Relaxed structures from a DFT study of Ge on Al's site at the Sb core of the 90° Shockley partial in AlSb (F-43m)

They can include metastable forms and reference structures, such as a clean host or a free molecule. Learned potentials proposed many of the starting structures, and made any amorphous part.

The defect in the dipole's cell (Al287GeSb288, charge +1), relaxed in r2SCAN:
576
Lattice="21.3824 -21.4636 0.0156 23.9224 21.4636 -0.0279 0 0 17.4789" pbc="T T T"
Sb 22.255 -18.331 0.013
Al 24.758 -17.429 0.015
Sb 24.641 -14.754 0.01
Sb 17.071 -14.745 0.012
Al 19.609 -13.849 0.014
Sb 11.961 -11.176 0.024
Sb 19.564 -11.169 0.011
Sb 27.094 -11.154 0.002
Al 22.095 -10.279 0.008
Sb 22.127 -7.6 0.009
Sb 29.622 -7.619 0
Al 32.133 -6.762 0.022
Al 9.373 -6.667 0.019
Al 17.097 -6.689 0.002
Al 24.652 -6.701 0.005
Sb 32.188 -4.082 0.022
Sb 9.278 -3.989 0.02
Sb 24.782 -4.021 0.004
Al 4.178 -3.118 0.015
Al 19.793 -3.125 0.001
Al 27.308 -3.115 -0.005
Sb 20.167 -0.465 -0.002
Al 1.237 0.463 0.026
Sb 23.027 3.126 -0.001
Sb 38.62 3.1 0.017
Sb 15.637 3.259 -0.007
Al 25.561 4.041 -0.001
Al 41.164 4.045 -0.009
Al 18.128 4.079 0.003
Sb 18.202 6.734 0.008
Sb 25.686 6.716 0.002
Sb 33.324 6.658 0.038
Al 20.702 7.613 0.002
Al 28.22 7.605 0.008
Al 35.868 7.579 0.004
Sb 13.214 10.248 -0.013
Sb 20.726 10.281 0.007
Sb 28.264 10.285 0.003
Al 15.717 11.113 0.029
Al 23.228 11.185 -0.002
Al 30.796 11.18 0.017
Sb 23.19 13.862 -0.006
Sb 30.772 13.864 -0.001
Al 18.183 14.652 -0.007
Al 25.701 14.759 -0.008
Sb 25.585 17.437 -0.019
Al 20.544 18.289 -0.017
Sb 3.782 -0.452 0.094
Al 8.662 0.43 0.064
Al 33.291 3.959 0.096
Sb 15.689 13.777 0.076
Al 34.706 -3.29 0.209
Al 15.098 0.671 0.319
Sb 35.221 -0.67 0.724
Al 12.733 0.659 1.402
Sb 37.864 -0.652 1.935
Sb 13.325 -3.891 2.02
Al 13.264 -6.595 2.119
Sb 31.341 -0.505 2.13
Al 26.471 0.468 2.108
Sb 11.942 3.168 2.058
Al 7.074 4.077 2.141
Al 14.386 4.146 2.15
Al 9.48 7.63 2.12
Sb 18.501 -18.304 2.209
Al 21.023 -17.408 2.202
Sb 20.879 -14.74 2.197
Sb 28.37 -14.725 2.17
Al 15.76 -13.885 2.201
Al 23.396 -13.85 2.193
Sb 15.752 -11.184 2.19
Sb 23.348 -11.177 2.19
Sb 30.832 -11.18 2.168
Al 33.351 -10.363 2.183
Al 18.295 -10.277 2.198
Al 25.858 -10.277 2.19
Al 10.695 -10.231 2.213
Sb 33.34 -7.712 2.189
Sb 18.334 -7.589 2.203
Sb 25.882 -7.605 2.188
Sb 10.71 -7.519 2.201
Al 20.878 -6.701 2.195
Al 28.394 -6.725 2.182
Sb 5.494 -3.994 2.208
Sb 21.012 -4.021 2.2
Sb 28.491 -4.046 2.181
Al 38.265 -3.318 2.185
Al 31.001 -3.183 2.204
Al 15.971 -3.067 2.16
Al 23.555 -3.112 2.185
Al 8.022 -3.041 2.244
Sb 23.912 -0.445 2.167
Al 19.045 0.443 2.218
Al 42.793 0.502 2.184
Sb 4.612 3.117 2.183
Sb 19.297 3.117 2.189
Sb 26.834 3.132 2.172
Al 37.164 3.877 2.223
Al 21.804 4.027 2.189
Al 29.41 4.005 2.183
Sb 37.142 6.601 2.172
Sb 21.926 6.702 2.188
Sb 29.502 6.693 2.186
Sb 14.452 6.788 2.185
Al 16.964 7.602 2.194
Al 24.437 7.615 2.188
Al 32.055 7.571 2.233
Sb 16.973 10.26 2.209
Sb 24.482 10.294 2.186
Sb 32.091 10.277 2.202
Al 19.469 11.153 2.192
Al 27.002 11.196 2.187
Sb 19.43 13.824 2.194
Sb 26.979 13.877 2.181
Al 21.921 14.735 2.18
Al 29.505 14.788 2.186
Sb 21.803 17.415 2.172
Al 24.293 18.327 2.163
Sb 23.921 21.001 2.16
Al 35.832 -6.857 2.303
Sb 16.551 -0.449 2.256
Al 5.106 0.462 2.253
Sb 34.524 3.034 2.328
Sb 35.793 -4.195 2.429
Sb 7.705 -0.368 2.413
Al 33.781 0.457 2.673
Sb 12.774 -0.406 3.935
Sb 14.508 -7.519 4.34
Al 12.168 -3.001 4.265
Sb 27.59 -0.454 4.331
Sb 41.497 -0.466 4.287
Al 30.093 0.463 4.26
Al 38.94 0.485 4.26
Sb 15.554 3.109 4.313
Al 10.742 4.115 4.267
Sb 10.723 6.771 4.293
Sb 22.262 -18.332 4.386
Al 24.765 -17.43 4.386
Sb 24.634 -14.761 4.378
Sb 17.074 -14.742 4.381
Al 19.609 -13.85 4.38
Al 27.135 -13.866 4.371
Sb 11.963 -11.19 4.386
Sb 19.571 -11.174 4.377
Sb 27.079 -11.2 4.371
Al 22.098 -10.283 4.375
Al 29.583 -10.332 4.358
Al 14.489 -10.228 4.366
Sb 29.574 -7.677 4.367
Sb 22.133 -7.607 4.373
Al 32.093 -6.9 4.374
Al 17.073 -6.656 4.385
Al 24.652 -6.703 4.37
Al 9.454 -6.541 4.391
Sb 32.088 -4.263 4.364
Sb 39.483 -4.1 4.405
Sb 17.171 -3.969 4.394
Sb 24.777 -4.027 4.366
Sb 9.484 -3.81 4.394
Al 4.148 -3.13 4.38
Al 19.761 -3.105 4.382
Al 27.297 -3.127 4.362
Sb 3.771 -0.461 4.372
Al 15.274 0.423 4.413
Al 1.246 0.464 4.354
Al 22.711 0.457 4.39
Sb 23.042 3.126 4.37
Sb 30.661 3.096 4.394
Sb 38.572 3.13 4.376
Sb 8.245 3.255 4.358
Al 18.055 4.005 4.366
Al 25.577 4.037 4.36
Al 41.116 4.051 4.355
Sb 33.321 6.643 4.443
Sb 18.169 6.68 4.376
Sb 25.702 6.719 4.366
Al 13.217 7.637 4.366
Al 20.673 7.58 4.371
Al 28.236 7.62 4.367
Al 35.872 7.56 4.373
Sb 13.208 10.287 4.374
Sb 20.711 10.254 4.372
Sb 28.291 10.309 4.366
Al 15.726 11.103 4.402
Al 23.213 11.17 4.37
Al 30.827 11.228 4.377
Sb 15.71 13.755 4.446
Sb 23.177 13.848 4.366
Sb 30.839 13.933 4.364
Al 18.182 14.687 4.386
Al 25.686 14.748 4.362
Sb 25.561 17.424 4.352
Al 20.55 18.326 4.351
Sb 20.155 -0.445 4.454
Al 33.281 3.94 4.517
Al 34.503 -3.306 4.613
Al 8.824 0.664 4.697
Sb 34.003 -0.685 5.152
Al 11.185 0.649 5.782
Sb 31.344 -0.672 6.314
Sb 11.914 3.162 6.434
Sb 30.832 -11.187 6.542
Sb 15.773 -11.146 6.548
Al 13.26 -6.596 6.546
Sb 13.315 -3.889 6.539
Al 30.952 -3.305 6.537
Sb 37.892 -0.513 6.467
Al 26.456 0.484 6.54
Al 42.783 0.47 6.479
Al 14.407 4.033 6.511
Al 21.792 4.014 6.549
Sb 14.437 6.702 6.532
Al 9.486 7.617 6.495
Sb 26.967 13.859 6.545
Al 21.92 14.742 6.549
Al 29.49 14.761 6.543
Sb 21.805 17.423 6.538
Al 24.296 18.339 6.537
Sb 23.954 21.016 6.512
Sb 18.468 -18.327 6.564
Al 20.993 -17.426 6.568
Sb 20.867 -14.753 6.568
Sb 28.366 -14.72 6.572
Al 23.385 -13.864 6.565
Al 15.801 -13.83 6.566
Sb 23.336 -11.189 6.563
Al 18.314 -10.264 6.56
Al 25.846 -10.293 6.554
Al 33.34 -10.338 6.575
Al 10.697 -10.237 6.572
Sb 33.331 -7.686 6.585
Sb 18.351 -7.586 6.553
Sb 25.862 -7.624 6.557
Sb 10.71 -7.525 6.57
Al 35.836 -6.859 6.641
Al 28.374 -6.763 6.554
Al 20.892 -6.701 6.557
Sb 28.441 -4.098 6.555
Sb 5.466 -4.027 6.556
Sb 21.026 -4.026 6.552
Al 38.216 -3.196 6.567
Al 7.982 -3.065 6.559
Al 23.567 -3.117 6.554
Al 15.928 -3.035 6.602
Sb 23.936 -0.453 6.564
Al 4.888 0.45 6.602
Al 18.832 0.451 6.622
Sb 4.605 3.126 6.559
Sb 19.271 3.109 6.555
Sb 26.817 3.146 6.555
Al 29.376 4.037 6.553
Al 37.271 4.027 6.595
Al 7.076 4.084 6.571
Sb 21.919 6.693 6.554
Sb 29.491 6.717 6.56
Sb 37.195 6.708 6.56
Al 16.941 7.573 6.561
Al 24.435 7.601 6.55
Al 32.04 7.602 6.599
Sb 16.965 10.237 6.583
Sb 24.477 10.281 6.552
Sb 32.085 10.298 6.568
Al 19.465 11.131 6.557
Al 26.998 11.179 6.551
Sb 19.438 13.8 6.556
Sb 35.804 -4.204 6.718
Sb 7.375 -0.446 6.652
Sb 34.737 3.091 6.703
Sb 16.222 -0.365 6.771
Al 35.466 0.507 7.025
Sb 11.148 -0.434 8.296
Al 11.796 -3.031 8.626
Al 39.145 0.45 8.609
Al 30.351 0.46 8.616
Al 10.753 4.097 8.632
Sb 24.639 -14.756 8.75
Al 27.128 -13.819 8.743
Sb 27.093 -11.156 8.742
Al 14.499 -10.255 8.737
Al 22.096 -10.276 8.748
Al 29.605 -10.289 8.726
Sb 14.542 -7.564 8.709
Sb 22.129 -7.598 8.749
Sb 29.621 -7.62 8.74
Al 17.097 -6.687 8.742
Al 24.652 -6.7 8.745
Sb 39.474 -4.131 8.722
Sb 17.228 -4.012 8.736
Sb 24.782 -4.02 8.743
Al 19.794 -3.124 8.741
Al 27.307 -3.115 8.735
Sb 20.168 -0.464 8.738
Sb 27.763 -0.453 8.661
Sb 41.647 -0.469 8.687
Al 22.693 0.461 8.724
Sb 8.308 3.117 8.723
Sb 23.027 3.127 8.739
Sb 30.694 3.117 8.711
Sb 15.636 3.259 8.732
Al 25.561 4.041 8.738
Al 41.112 4.049 8.732
Al 18.127 4.079 8.743
Sb 18.202 6.734 8.747
Sb 25.686 6.716 8.742
Sb 10.715 6.751 8.677
Al 13.221 7.593 8.716
Al 20.701 7.614 8.741
Al 28.221 7.605 8.747
Al 35.869 7.587 8.744
Sb 13.214 10.245 8.726
Sb 20.725 10.283 8.746
Sb 28.265 10.286 8.743
Al 23.228 11.185 8.737
Sb 23.188 13.862 8.734
Sb 30.771 13.865 8.738
Al 18.18 14.667 8.731
Al 25.698 14.761 8.731
Sb 25.582 17.437 8.721
Al 20.544 18.313 8.723
Sb 22.251 -18.336 8.753
Al 24.753 -17.432 8.755
Sb 17.074 -14.738 8.752
Al 19.606 -13.844 8.754
Sb 11.96 -11.17 8.764
Sb 19.567 -11.165 8.751
Al 32.131 -6.761 8.762
Al 9.373 -6.669 8.758
Sb 32.19 -4.081 8.761
Sb 9.277 -3.99 8.759
Al 4.176 -3.118 8.755
Sb 3.78 -0.453 8.834
Al 8.657 0.428 8.803
Al 1.233 0.457 8.767
Sb 38.588 3.091 8.757
Al 33.295 3.956 8.831
Sb 33.326 6.658 8.776
Al 15.717 11.11 8.768
Al 30.797 11.181 8.756
Sb 15.691 13.771 8.813
Al 34.709 -3.284 8.953
Al 15.097 0.67 9.057
Sb 35.245 -0.671 9.475
Al 12.732 0.658 10.142
Sb 37.886 -0.668 10.688
Sb 13.325 -3.89 10.759
Al 26.472 0.468 10.848
Sb 11.942 3.167 10.797
Sb 18.492 -18.315 10.932
Al 21.009 -17.413 10.937
Sb 20.878 -14.742 10.934
Sb 28.368 -14.727 10.91
Al 15.757 -13.877 10.935
Al 23.394 -13.852 10.932
Sb 15.752 -11.178 10.93
Sb 23.348 -11.178 10.929
Sb 30.829 -11.184 10.907
Al 33.347 -10.369 10.922
Al 18.295 -10.274 10.937
Al 25.857 -10.277 10.93
Sb 33.334 -7.719 10.927
Sb 18.335 -7.586 10.943
Sb 25.882 -7.605 10.927
Sb 10.71 -7.518 10.942
Al 20.879 -6.7 10.935
Al 28.394 -6.725 10.921
Al 13.264 -6.594 10.858
Sb 5.492 -3.994 10.948
Sb 21.013 -4.02 10.94
Sb 28.492 -4.046 10.92
Al 38.253 -3.313 10.927
Al 31.001 -3.18 10.94
Al 15.971 -3.067 10.9
Al 23.556 -3.111 10.925
Sb 31.342 -0.503 10.87
Sb 23.913 -0.444 10.908
Al 42.796 0.484 10.885
Sb 4.61 3.116 10.922
Sb 19.297 3.118 10.929
Sb 26.834 3.132 10.911
Al 37.176 3.903 10.93
Al 21.804 4.027 10.928
Al 29.409 4.006 10.92
Al 7.072 4.075 10.88
Al 14.386 4.145 10.889
Sb 37.136 6.619 10.92
Sb 21.925 6.703 10.927
Sb 29.503 6.693 10.925
Sb 14.452 6.787 10.925
Al 9.479 7.627 10.86
Al 16.964 7.602 10.933
Al 24.437 7.615 10.927
Sb 16.974 10.259 10.948
Sb 24.481 10.294 10.925
Sb 32.091 10.277 10.941
Al 19.468 11.156 10.931
Al 27.002 11.196 10.926
Sb 19.428 13.827 10.93
Sb 26.978 13.878 10.92
Al 21.92 14.737 10.92
Al 29.504 14.788 10.926
Sb 21.801 17.412 10.905
Al 24.29 18.33 10.904
Sb 23.926 21.002 10.911
Al 10.696 -10.231 10.954
Al 35.827 -6.872 11.038
Al 8.021 -3.042 10.984
Sb 16.551 -0.448 10.995
Al 19.044 0.444 10.958
Al 5.101 0.46 10.995
Al 32.057 7.572 10.97
Sb 34.532 3.041 11.063
Sb 35.793 -4.218 11.162
Sb 7.702 -0.369 11.154
Al 33.785 0.463 11.39
Sb 12.774 -0.406 12.675
Al 12.168 -3.001 13.005
Sb 41.491 -0.466 13.008
Al 30.097 0.464 12.999
Al 38.925 0.471 12.981
Al 10.742 4.114 13.006
Sb 10.723 6.771 13.033
Sb 22.263 -18.332 13.119
Al 24.766 -17.43 13.123
Sb 24.634 -14.76 13.117
Sb 17.073 -14.743 13.113
Al 19.608 -13.851 13.115
Al 27.135 -13.866 13.11
Sb 11.963 -11.188 13.133
Sb 19.57 -11.174 13.115
Sb 27.079 -11.2 13.11
Al 22.098 -10.284 13.113
Al 29.583 -10.332 13.097
Al 14.489 -10.227 13.106
Sb 29.574 -7.677 13.106
Sb 22.133 -7.607 13.112
Sb 14.508 -7.518 13.08
Al 32.093 -6.901 13.112
Al 17.073 -6.656 13.125
Al 24.653 -6.703 13.11
Al 9.454 -6.541 13.131
Sb 32.087 -4.263 13.101
Sb 39.483 -4.103 13.14
Sb 17.171 -3.968 13.134
Sb 24.778 -4.027 13.105
Sb 9.484 -3.81 13.134
Al 4.147 -3.131 13.122
Al 19.761 -3.105 13.121
Al 27.298 -3.127 13.101
Sb 3.771 -0.461 13.12
Sb 27.593 -0.454 13.073
Al 1.246 0.464 13.097
Al 22.71 0.458 13.13
Sb 15.554 3.109 13.053
Sb 23.042 3.126 13.109
Sb 30.66 3.097 13.133
Sb 38.571 3.122 13.093
Sb 8.245 3.255 13.097
Al 18.055 4.005 13.105
Al 25.577 4.037 13.099
Al 41.113 4.048 13.074
Sb 18.169 6.68 13.116
Sb 25.702 6.719 13.105
Al 13.216 7.636 13.105
Al 20.673 7.581 13.11
Al 28.236 7.62 13.105
Al 35.873 7.562 13.116
Sb 13.208 10.285 13.113
Sb 20.711 10.254 13.11
Sb 28.291 10.31 13.105
Al 15.727 11.099 13.141
Al 23.213 11.17 13.11
Al 30.827 11.228 13.116
Sb 23.177 13.848 13.105
Sb 30.839 13.933 13.104
Al 18.181 14.685 13.125
Al 25.686 14.748 13.102
Sb 25.561 17.424 13.09
Al 20.549 18.327 13.082
Sb 20.154 -0.445 13.193
Al 15.274 0.423 13.152
Al 33.276 3.945 13.24
Sb 33.32 6.647 13.183
Sb 15.711 13.75 13.183
Al 34.508 -3.315 13.335
Al 8.824 0.664 13.436
Sb 34.015 -0.691 13.868
Al 11.185 0.65 14.521
Sb 31.357 -0.67 15.052
Sb 37.883 -0.51 15.238
Al 42.776 0.488 15.171
Sb 11.914 3.163 15.174
Al 9.487 7.618 15.234
Sb 18.478 -18.317 15.285
Al 21.007 -17.421 15.302
Sb 20.868 -14.75 15.305
Sb 28.367 -14.719 15.311
Al 23.388 -13.862 15.304
Al 15.804 -13.837 15.298
Sb 15.772 -11.151 15.287
Sb 23.337 -11.188 15.302
Sb 30.833 -11.185 15.281
Al 18.313 -10.267 15.298
Al 25.847 -10.292 15.293
Al 33.342 -10.336 15.313
Al 10.696 -10.235 15.314
Sb 33.333 -7.683 15.323
Sb 18.35 -7.588 15.293
Sb 25.863 -7.623 15.297
Sb 10.709 -7.524 15.311
Al 28.376 -6.762 15.293
Al 20.891 -6.702 15.296
Al 13.26 -6.596 15.286
Sb 28.444 -4.096 15.294
Sb 5.468 -4.028 15.296
Sb 21.025 -4.027 15.291
Sb 13.315 -3.89 15.279
Al 30.956 -3.303 15.274
Al 38.225 -3.218 15.31
Al 7.983 -3.064 15.299
Al 23.567 -3.117 15.293
Al 15.928 -3.035 15.341
Sb 23.936 -0.453 15.303
Al 4.893 0.452 15.343
Al 26.456 0.484 15.279
Sb 4.606 3.128 15.298
Sb 19.271 3.108 15.295
Sb 26.817 3.146 15.294
Al 14.407 4.033 15.25
Al 21.792 4.013 15.289
Al 29.375 4.038 15.292
Al 37.267 4.003 15.298
Al 7.078 4.085 15.31
Sb 14.437 6.702 15.272
Sb 21.919 6.693 15.293
Sb 29.49 6.718 15.3
Sb 37.2 6.692 15.305
Al 16.941 7.573 15.302
Al 24.435 7.601 15.289
Al 32.038 7.603 15.338
Sb 16.965 10.237 15.325
Sb 24.478 10.28 15.291
Sb 32.084 10.298 15.309
Al 19.466 11.128 15.297
Al 26.999 11.178 15.29
Sb 19.439 13.797 15.293
Sb 26.968 13.858 15.284
Al 21.921 14.74 15.289
Al 29.491 14.761 15.283
Sb 21.805 17.426 15.271
Al 24.299 18.337 15.277
Sb 23.944 21.015 15.261
Al 35.839 -6.859 15.376
Sb 7.378 -0.445 15.394
Al 18.831 0.451 15.362
Sb 34.727 3.098 15.44
Sb 35.804 -4.2 15.452
Sb 16.222 -0.365 15.511
Al 35.436 0.519 15.765
Sb 11.151 -0.434 17.035
Sb 14.541 -7.567 17.448
Al 11.797 -3.03 17.365
Sb 27.765 -0.453 17.399
Sb 41.68 -0.455 17.422
Ge 39.155 0.44 17.359
Al 30.355 0.46 17.355
Al 10.754 4.099 17.371
Sb 10.716 6.753 17.417
Al 27.13 -13.818 17.482
Al 14.5 -10.259 17.477
Al 29.607 -10.288 17.466
Sb 39.476 -4.139 17.464
Sb 17.228 -4.014 17.475
Al 22.692 0.461 17.463
Sb 8.309 3.119 17.463
Sb 30.692 3.117 17.451
Al 13.222 7.595 17.455
